DFT results

formula, system, theory, remark, initial-state Ga 1s binding-energy shift (relative to its element's mean in the defect-free film) [eV], initial-state Ga 1s binding-energy shift (relative to the same atom without the defect) [eV]
Ga₂O₃ (amorphous), "Ga atom (bonded to 5 O; 3.77 Å from the defect) at an O vacancy holding one H (charge -1; as H on metal; the missing O was bonded to 3 Ga; nearest metals Ga at 1.7 Å, Ga at 1.9 Å, Ga at 2.1 Å, Ga at 3.1 Å and Ga at 3.3 Å)", DFT (r2SCAN), "not checked against measurements; a learned potential made the glass; metals trap two of the electrons; includes a lasting rearrangement of the glass; without the cell's charged background, about 0.2 eV higher per unit of positive charge; with the core hole its sign may differ", 0.42, 0.04